Calculated properties

- tetragonal zirconium oxysulfide (space group P4/nmm, No. 129): r²SCAN+SOC intrinsic electrical conductivity in the a direction divided by the relaxation time at 600 K 6.7e-05 ×10¹⁸ per Ω m s, intrinsic electrical conductivity in the a direction divided by the relaxation time at 900 K 0.0054 ×10¹⁸ per Ω m s, ratio of c-axis electrical conductivity to relaxation time at 600 K without doping 3e-05 ×10¹⁸ per Ω m s, ratio of c-axis electrical conductivity to relaxation time at 900 K without doping 0.0023 ×10¹⁸ per Ω m s
- BiAuSeS (space group R3m): r²SCAN+SOC (remark: The undoped crystal's own electrons and holes change the coefficient by 10 μV/K or more up to 10¹⁹ per cm³ at 600 K and up to 10²⁰ at 900 K, and the second set's often at heavier doping and lower temperature too. Those values, of which some even have their sign reversed, hang on the gap, and on giving electrons and holes the same relaxation time. r2SCAN usually makes a gap too narrow. HSE06 gives these bands a gap of 0.71 eV) intrinsic electrical conductivity in the a direction divided by the relaxation time at room temperature 0.0023 ×10¹⁸ per Ω m s, intrinsic electrical conductivity in the a direction divided by the relaxation time at 600 K 0.27 ×10¹⁸ per Ω m s, intrinsic electrical conductivity in the a direction divided by the relaxation time at 900 K 1.6 ×10¹⁸ per Ω m s, ratio of c-axis electrical conductivity to relaxation time at room temperature without doping 0.0013 ×10¹⁸ per Ω m s, ratio of c-axis electrical conductivity to relaxation time at 600 K without doping 0.16 ×10¹⁸ per Ω m s, ratio of c-axis electrical conductivity to relaxation time at 900 K without doping 0.98 ×10¹⁸ per Ω m s
- SnTl2O3 (space group Pnma, No. 62): HSE06+SOC intrinsic electrical conductivity in the a direction divided by the relaxation time at 900 K 0.00016 ×10¹⁸ per Ω m s, σ_bb/τ at zero doping and T = 900 K 0.00069 ×10¹⁸ per Ω m s, ratio of c-axis electrical conductivity to relaxation time at 900 K without doping 0.00016 ×10¹⁸ per Ω m s
- Cd5Te4S (space group R3m, No. 160): HSE06+SOC intrinsic electrical conductivity in the a direction divided by the relaxation time at 600 K 0.00072 ×10¹⁸ per Ω m s, intrinsic electrical conductivity in the a direction divided by the relaxation time at 900 K 0.019 ×10¹⁸ per Ω m s
- pavonite (Bi3AgS5): r²SCAN+SOC (remark: The undoped crystal's own electrons and holes change the coefficient by 10 μV/K or more up to 10¹⁹ per cm³ at 600 K and up to 10²⁰ at 900 K, and the second set's often at heavier doping and lower temperature too. Those values, of which some even have their sign reversed, hang on the gap, and on giving electrons and holes the same relaxation time. r2SCAN usually makes a gap too narrow. HSE06 gives these bands a gap of 0.64 eV) σ/τ (no doping, third principal direction, T = 300 K) 0.00060 ×10¹⁸ per Ω m s, σ/τ (no doping, third principal direction, T = 600 K) 0.033 ×10¹⁸ per Ω m s, σ/τ (no doping, third principal direction, T = 900 K) 0.16 ×10¹⁸ per Ω m s
- BaP3 (space group C2/m): HSE06+SOC undoped electrical conductivity over relaxation time along the best-conducting direction at 600 K 0.00021 ×10¹⁸ per Ω m s, undoped electrical conductivity over relaxation time along the best-conducting direction at 900 K 0.016 ×10¹⁸ per Ω m s, second-largest eigenvalue of the σ/τ tensor at zero doping and 600 K 9.3e-05 ×10¹⁸ per Ω m s, second-largest eigenvalue of the σ/τ tensor at zero doping and 900 K 0.0076 ×10¹⁸ per Ω m s, σ/τ (no doping, third principal direction, T = 600 K) 4.9e-05 ×10¹⁸ per Ω m s, σ/τ (no doping, third principal direction, T = 900 K) 0.0041 ×10¹⁸ per Ω m s
- half-Heusler IrHfSb: HSE06+SOC ratio of electrical conductivity to relaxation time at 900 K without doping 0.00038 ×10¹⁸ per Ω m s
- Pd2Ni2TiZr2As4 (space group Pm, No. 6): HSE06+SOC ratio of electrical conductivity to relaxation time at room temperature without doping 18 ×10¹⁸ per Ω m s, ratio of electrical conductivity to relaxation time at 600 K without doping 21 ×10¹⁸ per Ω m s, ratio of electrical conductivity to relaxation time at 900 K without doping 25 ×10¹⁸ per Ω m s